DFT results

compound	system	theory	shortest Mo–Mo bond [Å]	longest Mo–Mo bond [Å]	substrate–adsorbate bond distance d(Mo–O) [Å]	substrate–adsorbate bond distance d(Mo–C) [Å]
bare (110)-oriented molybdenum surface	surface Mo atom (bonded to 10 Mo, and to O and C of the adsorbate; level with the adsorbate-free surface's top heavy atom; one of 2 alike) beside intact adsorbed Co(CO)3(NO), coverage 0.89 per nm²	r²SCAN+rVV10	2.65	3.19	2.18	2.25